BEEF-vdW run on In3Se4 (R-3m) finished: mean atomic volume = 27.8 Å^3/atom
HISS run on Sc2AgCu2 (I4/mmm) finished: mean atomic volume = 17.3 Å^3/atom